Computed values

AsAlN2 in P3m1
functional: SCAN
computed bandgap: 0.00 eV

InSc3O6 in Cm
functional: DFT (PBE)
computed bandgap: 3.40 eV

gamma-WO3
functional: PBE0@PBE
computed bandgap: 3.84 eV
measured: band gap = 2.7 eV

ScBAl2N4 in P3m1
functional: PBEsol0
computed bandgap: 3.87 eV

Sn2PtS3Se3 in Cm
functional: r2SCAN+rVV10
computed bandgap: 1.15 eV

ZnAl6SnN8 in Pm, -4.5% uniaxial strain along [010], other dimensions held
functional: HSE06@PBE
computed bandgap: 3.56 eV

ordered Sn0.25Ge0.75 in P-3m1
functional: HSE06 hybrid DFT
remark: doubtful: the step to a band edge, which was taken from another method's bands, may not hold here
computed bandgap: 0.00 eV

Sn2OF2 in C2/m
functional: HSE06@PBE
remark: doubtful: the k-points may have missed a band edge, or a crossing of bands
computed bandgap: 3.25 eV